harmonic transition-state theory on rev-vdW-DF2 predicts that the CH2CHCHC* → CHCHCHC* + H* step on a θ-CuAl2(101) slab with mixed Al/Cu termination (remark: this method missed its lab check on barriers; the surface itself rearranges) has a log10 of the forward rate constant in s⁻¹ (200 °C) of 3.6, a log10 of the forward rate constant in s⁻¹ (300 °C) of 5.3 and a log10 of the forward rate constant in s⁻¹ (400 °C) of 6.6.

r2SCAN+rVV10 gives the reaction Ga-O-H* + AlMe3 → Ga-O-AlMe2* + CH4 (next cycle's ligand exchange; following O-H* + GaMe3 → O-GaMe2* + CH4 and then O-GaMe2* + H2O → O-GaMe(OH)* + CH4 and then O-GaMe(OH)* + H2O → O-Ga(OH)2* + CH4; the grafted Ga is bonded to one O and one OH of the surface) on α-cristobalite SiO2(101) surface with 4.9 single silanol groups/nm² (1.63 nm² supercell) (remark: the starting surface has a lower form) a zero-point correction to the activation barrier (from the adsorbed state) of -0.12 eV, a zero-point correction to the transition-state energy (relative to the separated reactants) of -0.02 eV, a zero-point correction to the adsorption energy before reaction of 0.10 eV and a zero-point correction to the reaction energy (from the separated reactants to the separated products) of 0.07 eV.

r2SCAN+rVV10//rev-vdW-DF2 predicts that H2(a) → 2 H(a) over Rh(211) predosed with O to 7.5 atoms/nm² (surface cell area 1.07 nm²) (remark: not checked against measurements; the slab's lower magnetic state isn't used) has a reaction energy (each species adsorbed separately) of -0.38 eV.

r2SCAN predicts that an N dangling bond (backed by two Si) near the interface of Si3N4 on GaN(1-100) (1.5 Å into the amorphous Si3N4 from interface 1, Fermi level at the VBM of GaN, against H2 molecules) (remark: one site in one model; not checked against measurements) has a formation energy from the H-passivated site (charge +1) of 0.91 eV, a formation energy from the H-passivated site (charge 0) of 1.80 eV and a formation energy from the H-passivated site (charge -1) of 3.69 eV.

HSE06-D3(BJ)//r2SCAN+rVV10 gives the reaction O-Zr(NEtMe)3* + H2O → O-Zr(NEtMe)2(OH)* + HNEtMe (co-reactant's ligand exchange; following O-H* + Zr(NEtMe)4 → O-Zr(NEtMe)3* + HNEtMe; the grafted Zr is bonded to one O and two OH of the surface) on hydroxylated α-Al2O3(0001) surface with 15.3 nm⁻² of bridging OH (1.37 nm² supercell) (remark: r2SCAN+rVV10 missed its lab check on barriers; a lower path may exist; the saddle covers only part of the step) an activation barrier (from the adsorbed state) of 0.55 eV, a transition-state energy (relative to the separated reactants) of -0.06 eV and a reverse barrier (from the adsorbed products) of 0.55 eV.

harmonic transition-state theory on r2SCAN+rVV10//rev-vdW-DF2 gives the formation of CH3C(CH3)NC(CH3)N* and H* from CH3CH(CH3)NC(CH3)N* on the Al/Ni-terminated NiAl(110) slab with Al preadsorbed at an areal density of 12.8 nm⁻² (surface cell area 0.94 nm²) (remark: the same calculation in rev-vdW-DF2 missed its lab check on clean surfaces' barriers; the surface itself rearranges) a log10 of the forward rate constant in s⁻¹ (200 °C) of -3.2, a log10 of the forward rate constant in s⁻¹ (300 °C) of -0.4, a log10 of the forward rate constant in s⁻¹ (400 °C) of 1.5 and a log10 of the backward rate constant in s⁻¹ (300 °C, per site at unit coverages) of 8.8.

DLPNO-CCSD(T)/CBS//B3LYP-D4 plus ωB97M-V/SMD solvation predicts that the aqueous cleavage of the Si-C bond of SiF3-CH2CH2SiH3 (a cluster model of SiC or SiCO) by HF (3 further explicit waters, etchant at 1 mol/L, associative path) (remark: this method missed its lab check) has a Gibbs energy of the reactant complex relative to the separated reactants (25 °C) of 33.8 kJ/mol, a Gibbs energy of the first transition state relative to the separated reactants (Si-F forms and 2 H transfers, 25 °C) of 56.4 kJ/mol, a Gibbs energy of the intermediate relative to the separated reactants (adduct, 25 °C) of 34.5 kJ/mol, a Gibbs energy of the second transition state relative to the separated reactants (Si-O forms, Si-C breaks and 2 H transfers, 25 °C) of 146.2 kJ/mol and a Gibbs energy of the product complex relative to the separated reactants (25 °C) of -78.9 kJ/mol.

RPBE predicts that migration of P along a Σ3 [1-10](112) symmetric tilt grain boundary in fcc-Ir (remark: the same calculation in r2SCAN missed its lab check) has an activation energy including any defect formation (along [1-10]) of 1.07 eV, an activation energy including any defect formation (along [11-1]) of 2.44 eV, an activation energy in the easiest direction minus the bulk's of -0.99 eV and an activation energy in the easiest direction minus the bulk's, plus the segregation energy of -2.25 eV.

LC-ωPBE-D3(BJ)/SMD//B3LYP-D4 predicts that the hydrolysis of the Si–C bond of Si(OH)3-CH3 (a low-k organosilicate cluster model) in aqueous solution (2 further explicit waters, in pure water, an alternative to the lowest path found, dissociative path) (remark: this method missed its lab check; rough, as a constrained structure stands in for a saddle) has a Gibbs energy barrier at 25 °C (largest rise from the reactants or any minimum reached first) of 219.0 kJ/mol.

HSE06 on r2SCAN+rVV10 geometries predicts that HfSSe stacked AbC AcB on a HfS2 layer, its S side down and Se side up (S-Hf-Se) (stacking written from the bottom layer up, anion sites capitalized, lattice mismatch fully accommodated by strain) (remark: not checked against measurements) has a valence band maximum relative to the vacuum above (at Γ) of -6.283 eV, a share of the valence band maximum on layer 1 from the bottom of 0.00 %, a share of the valence band maximum on layer 2 from the bottom of 100 %, a conduction band minimum relative to the vacuum above (at M) of -4.920 eV, a share of the conduction band minimum on layer 1 from the bottom of 74 % and a share of the conduction band minimum on layer 2 from the bottom of 26 %.

r2SCAN + Landauer transport gives F at the Σ3 (111)[1-10] symmetric tilt grain boundary in bcc W (interstitial, 2.87 solute atoms per nm²) (remark: this method missed its lab check on pure metals' clean boundaries; the solute changed the boundary's structure; the functionals differ widely on the added resistance; may not be converged) a specific resistance added to the clean boundary's of -0.090 fΩ m², a specific resistance of 1.38 fΩ m², a mean electron reflection probability of 53.9 % and a Landauer conductance per area of 0.3897 ×10¹⁵ S/m².

LAK on r2SCAN geometries gives a Ga atom (bonded to 4 O; to 5 O without the defect; 2.13 Å from the defect) at an O vacancy holding one H (charge +1; as H on metal; the missing O was bonded to 3 Ga; nearest metals Ga at 1.9 Å, Ga at 2.0 Å, Ga at 2.1 Å, Ga at 3.0 Å and Ga at 3.5 Å) in amorphous gallium-zinc oxide (5:1 Ga:Zn) (remark: such values missed their lab check; a learned potential made the glass) a quadrupole coupling C_Q of ⁷¹Ga of -22.1 MHz.

PBEsol on HSE06 geometries gives In on Ga's site next to interstitial F in wurtzite GaN [P63mc] (charge 0, spin 1/2, about C1 symmetry, nucleus: Ga with 4 N at 1.93 to 1.99 Å and 1 F at 2.01 Å, 1.99 Å from the atom with the most spin) (remark: this charge is never the stable one; the isotropic part lacks core polarization) an isotropic ⁶⁹Ga hyperfine coupling a of -51.5 MHz and an axial ⁶⁹Ga hyperfine coupling b (A∥ = a + 2b) of -0.91 MHz.

DD-r2SCAN gives a Li_C center in diamond (carbon) (spin-polarized, total moment 1 μB at charge state -2 and 0 μB at charge state -3) (remark: an unsure charge correction; such barriers missed their lab check, and real ones can be far lower) a classical capture barrier from the configuration-coordinate curves (electron capture at charge -2) of 0.73 eV and a Marcus capture barrier (electron capture at charge -2) of 1.11 eV.

r2SCAN+rVV10 gives a Mo atom (in C5MoO5; bonded to 5 C, and to 4 Cu of the surface) of reacted Mo(CO)6 (split into C5MoO5 (on Cu) and CO (on Cu)) on clean Cu(100) surface (surface concentration Γ = 0.99 nm⁻²) (remark: other products may be lower) a shortest bond length Mo-C of 2.00 Å, a longest bond length Mo-C of 2.06 Å, a bond length Mo-Cu (to the surface) of 2.71 Å and a height above the adsorbate-free surface's top heavy atom of 2.1 Å.

r2SCAN+rVV10 gives one N2 molecule in non-crystalline Y2O3 (at one cell's bottleneck, in a ring of 4 Y and 4 O atoms, centred 1.33 Å from the nearest atom of the undisturbed glass, closest contact N to O 2.00 Å) (remark: not checked against measurements; a learned potential made the glass; bonds of the glass change; the gas is partly an ion, which semilocal DFT favours; a lower path may be missing) a barrier to permeation (highest point of the easiest path through the glass, relative to the free gas) of 3.56 eV and a zero-point correction to the barrier to permeation of 0.07 eV.

rev-vdW-DF2//r2SCAN+rVV10 predicts that the removal of one surface atom as H2O(g) on hydroxylated m-ZrO2(-111) (4.5 bridging OH/nm²) after adsorption of 0.8 HCl/nm² (1.33 nm² surface cell) (remark: not checked against measurements; a rebuilt layer, which a real surface needn't reach; an upper bound) has a removal energy (at the easiest site found, with any ligands taken from the surface) of 1.19 eV.

ωB97X-D3(BJ) gives the gas-phase reaction AlH(CH3)(NH2) + NH3 → AlH(NH2)2 + CH4 a Al-N distance (new bond in the first product) of 1.77 Å, a Al-N Mayer bond order (new bond in the first product) of 1.18, a Hirshfeld charge on the Al in the first product of 0.55 e, a H-C distance (new bond in the second product) of 1.10 Å and a H-C Mayer bond order (new bond in the second product) of 1.00.

r2SCAN predicts that an In atom (bonded to 5 O; 3.90 Å from the defect) at an O vacancy holding one H (charge +1; as H on metal; the missing O was bonded to 1 In and 3 Zn; nearest metals In at 1.8 Å, Zn at 2.1 Å, Zn at 2.3 Å, Zn at 3.1 Å and Zn at 3.3 Å) in amorphous indium-zinc oxide (1:1 In:Zn) (remark: not checked against measurements; a learned potential made the glass; includes a lasting rearrangement of the glass; without the cell's charged background, about 0.2 eV higher per unit of positive charge; with the core hole its sign may differ) has an initial-state In 1s binding-energy shift (relative to its element's mean in the defect-free film) of -0.14 eV and an initial-state In 1s binding-energy shift (relative to the same atom without the defect) of -0.13 eV.

HISS gives the (Te_Si–Bi_Si) defect complex in c-silicon (spin-polarized, total moment 1 μB at charge state +2 and 0 μB at charge state +1) (remark: one charge is never the lowest (negative U); it has rearranged away from the named sites; the pair isn't bound at some charges; such values missed their lab check) a vertical emission energy if radiative (electron capture at charge +2) of 0.62 eV and a vertical photoionization energy (hole release from charge +2) of 0.80 eV.

HSE06 gives the (Vac_O–Al_Si) defect complex in zirconium silicate [I41/amd] (charge +2, spin 1/2, about C1 symmetry, nucleus: Zr with 8 O at 2.10 to 2.28 Å, 2.24 Å from the atom with the most spin) (remark: the isotropic part is numerically unsure by about 3 MHz; the isotropic part lacks core polarization) an isotropic ⁹¹Zr hyperfine coupling a of 9.07 MHz.

PBEsol gives a Cl_i center in calcium fluoride [Fm-3m] (in the most stable geometry along its diffusion pathway) (remark: not checked against measurements) a lowest principal value of the elastic dipole (positive if it expands the crystal) (charge +1, Fermi level at the valence band top) of 8.2 eV, a middle principal value of the elastic dipole (positive if it expands the crystal) (charge +1, Fermi level at the valence band top) of 16.6 eV and a highest principal value of the elastic dipole (positive if it expands the crystal) (charge +1, Fermi level at the valence band top) of 19.0 eV.

r2SCAN ΔSCF gives the (Cu_i–Ca_Hf) defect complex in m-hafnium oxide (charge -3, atom: Cu with 4 O at 1.97 to 2.42 Å, 4 Hf at 2.56 to 2.81 Å and 1 Ca at 2.58 Å, part of the defect) (remark: such values missed their lab check, which had only other elements) a core-level Cu 2p binding-energy shift (relative to Cu on Hf's site at charge -3) of 1.83 eV, an initial-state part of the Cu 2p shift (relative to Cu on Hf's site at charge -3) of 2.42 eV and a final-state (screening) part of the Cu 2p shift (relative to Cu on Hf's site at charge -3) of -0.59 eV.

optB88-vdW//rev-vdW-DF2 predicts that the reaction Al(CH3)2Cl* → Al(CH3)Cl* + CH3* on Al/Rh-terminated RhAl(110) precovered with 15.8 Rh per nm² (1.01 nm² cell) (remark: the same calculation in rev-vdW-DF2 missed its lab check on clean surfaces' barriers; no saddle, as the path falls straight to the products; the top lies below the separated reactants or products) has an energy of the proposed path's top relative to the gas-phase reactant of -2.44 eV.

rev-vdW-DF2 gives an ordered monolayer of the amine C6H7N (R-NH2 → RNH2*, R = phenyl) on bare tetragonal SrTiO3(001), SrO-ended (3.3 molecules per nm², 1 per cell) a mean number of bonds to the surface of 2 per molecule, a bond length from the molecule's N to the surface's Sr of 2.82 Å and a bond length from the molecule's C to the surface's Sr of 3.25 Å.

transition-state theory with Eckart tunneling on PW6B95-D3(BJ)//ωB97X-D3(BJ) predicts that the gas-phase oxidative addition NbHCp2 + NH3 → NbH2(NH2)Cp2 (remark: the same calculation in ωB97M-V missed its lab check on rates; needs a change of spin, so may be far slower; another path, which needs no crossing of spins, may set the rate; may be far slower at low pressure) has a log10 of the rate constant in cm³ molecule⁻¹ s⁻¹ (100 °C, singlet path, high-pressure limit) of -20.5, a log10 of the rate constant in cm³ molecule⁻¹ s⁻¹ (200 °C, singlet path, high-pressure limit) of -19.2, a log10 of the rate constant in cm³ molecule⁻¹ s⁻¹ (300 °C, singlet path, high-pressure limit) of -18.3 and a log10 of the rate constant in cm³ molecule⁻¹ s⁻¹ (400 °C, singlet path, high-pressure limit) of -17.6.

DD-PBE0 on HSE06 geometries predicts that a Zn_Si center in zinc blende Si0.5Ge0.5 [F-43m] (an ordered alloy, charge -1, spin 1/2, about Cs symmetry, nucleus: Si with 4 Ge at 2.40 Å, 6.02 Å from the atom with the most spin, mean of 2 alike) (remark: probably depends on the cell's size) has a net spin on the atom (in its Voronoi cell) of 0.012 electrons.

PBE0-D3(BJ)//ωB97X-D3(BJ) gives the reactant-side complex (gas-phase protolysis, Hf(OH)F3 + H2O → Hf(OH)2F2 + HF) (total electron spin 0) (remark: not checked against measurements) an enthalpy at 298 K relative to the separated reactants of -63.2 kJ/mol.

r2SCAN gives a freestanding 0.71 nm (111) film of gold [Fm-3m] (3 atomic layers thick, top surface covered by an ordered hydrogen overlayer at 6.8 atoms nm⁻², T = 300 K, current ∥ [1-21]) (remark: not checked against measurements; the adsorbed layer is unstable against desorbing as molecules) a ballistic conductance per width of 6.52 G₀/nm, a ballistic conductance per cross-sectional area of 0.706 ×10¹⁵ S/m², a ratio to the bulk's ballistic conductance per area of 0.816, a ratio to the bulk's conductivity (at the same constant relaxation time) of 0.599 and a ratio to the clean film's ballistic conductance (along the same crystal direction) of 0.786.

rev-vdW-DF2 predicts that MoBr3(ads) on Mo5Si3(110) with Si termination has a zero-point energy change on adsorption of 0.03 eV, a net Bader charge on the adsorbate of -0.77 e, a work function change on adsorption (one adsorbate per 1.01 nm²) of 0.46 eV and a highest harmonic wavenumber of the adsorbate of 262 cm-1.

r2SCAN+rVV10 gives Al diffusion along the coincidence interface of Cu(111) with two sheets of graphene (matched at 12:13 surface cells, rotated by 16.1°, graphene strained by -1.5% and -1.5%) (remark: the same calculation in r2SCAN missed its lab check; an idealized interface) a migration barrier of the pair of substitutional Al and a vacancy on Cu sites (along [-101]) of 0.74 eV, a migration barrier of the pair of substitutional Al and a vacancy on Cu sites (along [1-21]) of 0.74 eV, a migration barrier of the Al interstitial or interstitialcy (along [-101]) of 1.01 eV and a migration barrier of the Al interstitial or interstitialcy (along [1-21]) of 1.01 eV.

LAK on r2SCAN geometries gives a Zn atom (bonded to 4 O and 1 H; to 4 O without the defect; 1.78 Å from the defect) at interstitial H (charge -1; as H on metal; nearest metals Zn at 1.7 Å, Zn at 1.8 Å, Zn at 1.9 Å, Ga at 3.5 Å and In at 3.5 Å) in amorphous InGaZnO_x (In/Ga/Zn molar ratio 2/1/3) (remark: such values missed their lab check; a learned potential made the glass; usually not the lowest form at this charge; includes a lasting rearrangement of the glass) a quadrupole coupling C_Q of ⁶⁷Zn of -14.6 MHz.